| compound | system | theory | remark | log10 of the relative uptake rate on Cu(111) versus Si3N4 at 150 °C | log10 of the relative uptake rate on Cu(111) versus Si3N4 at 250 °C |
|---|---|---|---|---|---|
| bare Cu(111) versus amorphous Si3N4 with 4.3 NH2 and 4.3 NH per nm² | initial uptake of tetrakis(tert-butoxo)hafnium after the inhibitor 3-hexyne (100 Pa; a full layer wherever it stays), precursor at 10 Pa | transition-state theory on rev-vdW-DF2//r²SCAN+rVV10 (no better than guessing on published processes) | this method missed its lab check on sticking probabilities; first steps on ideal surfaces, not a film's selectivity; one patch of a glass that a learned potential made; the slab has a lower form; this approach missed its lab check on selectivity; uptake on Cu(111) is rough | -2.0 | -20.5 |